DFT results

| Crystal | Symmetry | System | Functional | Result |
|---|---|---|---|---|
| MoNi | P4/mmm | +1.6% biaxial strain in the (001) plane | PBEsol | D(E) averaged from about 0.2 eV below to about 0.2 eV above E_F 1.015 states/eV per atom; Fermi-surface average of v_F 3.979 10⁵ m/s; strain energy 5.782 meV/atom; average in-plane stress (tensile positive) 5.134 GPa |
| LaRhAs | I4_1md | [110] axis strained uniaxially by -1.5% | PBEsol | D(E) averaged from about 0.2 eV below to about 0.2 eV above E_F 0.531 states/eV per atom; strain energy 1.392 meV/atom; uniaxial tensile stress (negative in compression) -1.374 GPa |